Calculated properties

Within r2SCAN+rVV10 with PBEsol's Born charges and ε∞, Ba4O10Ti3 (Fmm2) (remark: this method missed its lab check; functionals disagree over twofold along one direction; the cell is polar, so this may be a frozen ferroelectric's response) is found to have a static dielectric constant (at 0 K) of 45.2.

Ni migration by the vacancy mechanism in RuTi (Pm-3m) (on Ru's site, paired with a vacancy of Ru) was studied in PBEsol on r2SCAN geometries (remark: not checked against measurements; an upper bound; activation energies built on it missed their lab check), where its migration barrier in all three dimensions equals 3.99 eV and its E_saddle,max (solute hops) − E_min (solute–vacancy pair) equals 3.36 eV.

The reaction O-AlEt2* + O3 → O-AlEt(CH2CH2-OOOH)* (oxidant's insertion; following O-H* + AlEt3 → O-AlEt2* + C2H6; the grafted Al is bonded to one O and one OH of the surface) on α-cristobalite SiO2(101) terminated by 4.9 non-geminal single silanol groups per nm² (1.63 nm² surface cell) was studied in rev-vdW-DF2//r2SCAN+rVV10 (remark: not checked against measurements; a structure isn't fully relaxed; an electron probably moves on adsorption; its electronic state is in doubt; the surface has already gained unpaired spins), where its ΔE_ads before reaction (negative if bound) equals -1.26 eV.

A copper–nitrogen defect pair (Cu(Zn)–N(O)) in zinc monoxide (ground-state configuration in each charge state) was studied in HSE (remark: not checked against measurements), where its acceptor level (0/-1) above Ev equals 1.53 eV, its pressure derivative of the (0/-1) level position above the valence-band maximum equals 2 meV/GPa and its pressure coefficient of the depth of the (0/-1) charge transition level below the conduction band edge equals 15 meV/GPa.

Interstitial Ta in rhombohedral Bi2Te3 (R-3m) was studied in r2SCAN+rVV10 (remark: this charge state isn't settled), where its nearest-neighbour Ta–Te distance, charge state +2 equals 2.83 angstrom.

F-43m InSb containing 2.3×10²⁰ cm⁻³ of N_Sb defects (1.56% of Sb sites) (periodic doping, neutral charge state, lattice vectors held at pristine r2SCAN+rVV10 values, SOC off) was studied in TASK on r2SCAN geometries (remark: not checked against measurements), where its ratio of free-carrier concentration in the host bands to dopant concentration equals 0.00.

Ge migration by the vacancy mechanism in Ta2C (P-3m1) (on Ta's site, paired with a vacancy of Ta) was studied in optB86b-vdW on r2SCAN geometries (remark: the same calculation in r2SCAN missed its lab check), where its Q at fixed vacancy concentration equals 2.75 eV.

AlAs (F-43m) with Si on 6.25% of the Al sites (1.4×10²¹ cm⁻³) (periodic array of neutral dopants, at the undoped r2SCAN lattice, no spin-orbit coupling) was studied in TASK on r2SCAN geometries (remark: not checked against measurements), where its energy shift of the top of the valence band on doping, with the cores of the host atoms lined up equals -0.054 eV, its spectral weight retained by the valence band edge equals 99 %, its projection of the VBM state onto Si equals 0.7 %, its doping-induced conduction band edge shift (aligned at the host cores) equals -0.157 eV, its CBM spectral weight equals 98 % and its Si share of the CB edge equals 8.2 %.

Within HSE06-D3//r2SCAN+rVV10, SiHCl3 on an initially clean (100) surface of MgO (0.71 intact molecules per nm²) (remark: not checked against measurements; a bond of the surface opens) is found to have a binding energy to the surface (negative if bound) of -1.87 eV.

the aqueous cleavage of the Si-C bond of SiF3-CH=CH2 (a cluster model of a low-k film, as made or after a plasma) by HF (with 3 extra explicit water molecules and 1 M etchant, via an associative route) was studied in ωB97M-V/SMD//B3LYP-D4 (remark: this method missed its lab check; in ωB97M-V/SMD it lies below a neighboring minimum, so is no barrier from that side), where its relative Gibbs energy of TS1 (Si-F bond forming and H transfer, 25 °C, separated reactants taken as zero) equals 32.1 kJ/mol.

Vacancy-assisted magnesium migration in N3Nb4 (I4/mmm) (substitutional on the Nb site, paired with a Nb vacancy, chemical potentials limited by the elemental phases or spontaneous vacancy formation, competing compounds neglected) was studied in RPBE on r2SCAN geometries (remark: the same calculation in r2SCAN missed its lab check; diffusion in real samples may be far faster), where its Ea for diffusion, equilibrium cv, Nb-rich equals 4.65 eV and its Ea for diffusion, equilibrium cv, N-rich equals 3.28 eV.

An In atom (bonded to 4 O; to 5 O without the defect; 2.34 Å from the defect) at an O vacancy (charge +2; the missing O was bonded to 3 In; nearest metals In at 2.3 Å, In at 2.3 Å, In at 2.4 Å, Zn at 3.1 Å and In at 3.6 Å) in a-In-Zn-O (cation ratio In:Zn = 2:1) was studied in r²SCAN (remark: not checked against measurements; a learned potential made the glass; without the cell's charged background, about 0.2 eV higher per unit of positive charge; with the core hole its sign may differ), where its initial-state In 1s core-level binding energy shift relative to the In average in the defect-free film equals 0.35 eV and its defect-induced initial-state shift in the In 1s binding energy of the same atom equals 0.64 eV.

Within HSE06 on r2SCAN geometries, an additional rhodium atom in the amorphous TiSi2O6 matrix (mean over the most stable site of each cell) (remark: not checked against measurements; a learned potential made the glass) is found to have a triple donor level (+3/+2) above Ev of 1.58 eV, a double donor level (+2/+1) above Ev of 2.07 eV, a donor level (+1/0) above Ev of 3.62 eV and an acceptor level (0/-1) above Ev of 4.26 eV.

gaseous PtHMe (name: hydrido(methyl)platinum) was studied in ωB97M-V//ωB97X-D3(BJ) (remark: not checked against measurements), where its ionization energy (adiabatic) equals 8.63 eV.

Within binary-encounter-Bethe (BEB) theory on G0W0 levels//ωB97X-D3(BJ), gaseous AlH2Ph (name: dihydrido(phenyl)aluminium) (remark: not checked against measurements) is found to have a total electron-impact ionization cross section at 10 eV of 0.225 Å², a total electron-impact ionization cross section at 12 eV of 1.22 Å², a total electron-impact ionization cross section at 15 eV of 3.52 Å², a total electron-impact ionization cross section at 20 eV of 7.74 Å², a total electron-impact ionization cross section at 30 eV of 13.4 Å² and a total electron-impact ionization cross section at 50 eV of 17.6 Å².

the short-circuited TiN(111)/wz-AlN(0001)/TiN(111) heterostructure with each electrode terminated by its Ti plane (8 cation planes thick, rock-salt TiN strained to fit the film, abrupt single-domain model, with 1/3 N added for each outermost cation at its top interface, polarized toward the top interface) was studied in LDA on r2SCAN+rVV10 geometries (remark: the same calculation in HSE06 missed its lab check), where its Φn (P pointing away from the interface) equals 1.93 eV, its electron Schottky barrier height with polarization pointing toward the interface equals 2.71 eV, its EF − EV at the interface that the polarisation points away from equals 2.42 eV and its p-type SBH (polarization into the interface) equals 1.64 eV.

Within HSE, a magnesium–fluorine defect pair (Mg(In)–F(i)) in bixbyite diindium trioxide (charge -1, spin 1/2, on the In site with 6 O at a mean 2.18 Å, about C1 symmetry, nucleus: In with 6 O at 2.12 to 2.25 Å, 3.52 Å from the atom with the most spin) (remark: a lower, rearranged state exists; the isotropic part lacks core polarization) is found to have an A_iso(¹¹⁵In) of -14.2 MHz and an anisotropic ¹¹⁵In hyperfine interaction constant b (A∥ = a + 2b) of 0.41 MHz.

SiH4* on N(CH3)2-precovered Mo(321), 3.6 N(CH3)2 nm⁻² (surface cell area 1.11 nm²) was studied in rev-vdW-DF2 (remark: an adsorbed state may be short-lived; only a state on top of the layer, and a chemisorbed one may have been missed; it may split as it lands), where its r(Si–H) within the adsorbate equals 1.49 angstrom.

The band of the Mo-O stretch of O bonded to Mo and Rh (one mode per cell) at the reacting site after the step MoO2Cl* → MoO2* + Cl* (earlier: MoO2Cl2 dissociates at its bond to Cl) on clean Rh(111) (cell area 1.0 nm²) was studied in GGA-PBEsol (remark: not checked against measurements; the product may have lower forms), where its per-cell infrared absorption intensity for light polarized normal to the surface equals 0.0 km/mol.

thermal ALD of RhAl on Al/Rh-terminated RhAl(110) from Rh(C2H4)2Cp, then Al(CH3)2Cl, then H2 (doses: 10 Pa for 2 s then 100 Pa for 10 s then 100 Pa for 10 s, with 5 s purges) was studied in a mean-field microkinetic model on optB88-vdW//rev-vdW-DF2 (worse than guessing on published processes) (remark: this model missed its lab check; the window may not be saturated; the model has no sink for the precursor's carbon, so any that stays limits growth; the window has gaps), where its ALD window lower temperature limit, 50–400 °C scan equals 100 °C.

the gas-phase dissociation RuH(iPr-amd)(CO)2⁻ → RuH(CO)2 + iPr-amd⁻ (iPr-amd: N,N'-diisopropylacetamidinato) was studied in ωB97M-V//ωB97X-D3(BJ) (remark: not checked against measurements), where its fragmentation energy at 0 K equals 3.03 eV.

An yttrium–vacancy defect pair (Y(Al)–V(O)) in corundum (aluminum(III) oxide) (charge -1, spin 1/2, about C1 symmetry, nucleus: Al with 5 O at 1.88 to 2.07 Å, 2.87 Å from the atom with the most spin) was studied in HSE (remark: the isotropic part lacks core polarization), where its aluminum-27 A-tensor principal value closest to zero equals 402 MHz, its intermediate-magnitude principal value of the ²⁷Al hyperfine tensor equals 405 MHz and its principal ²⁷Al hyperfine coupling of largest magnitude equals 448 MHz.

The etch step (*Si)(*SiH)2Si• + BCl3(g) → (*Si)(*SiH)2SiCl + BCl2(g) (the dangling bond taking Cl from BCl3) on Si(110) surface with each topmost Si atom bonded to one H atom (1.25 nm² surface cell) was studied in r2SCAN+rVV10 (remark: so low a frequency is only rough), where its lower bound on the imaginary frequency of the transition state equals 173 cm^-1.

Within HSE06 ΔSCF on r2SCAN+rVV10 geometries, a Cl atom (bonded to Nb, and to Hf of the surface) of intact adsorbed NbCl5 on amorphous HfO2 with 6.7 OH per nm² (coverage 0.84 per nm²) (remark: its lab check passed, but had no case like this; one small patch, and a learned potential made the glass; a bond of the surface opens) is found to have a BE(Cl 2p3/2) relative to E_vac of the surface prior to adsorption (single-line experimental calibration) of 203.23 eV.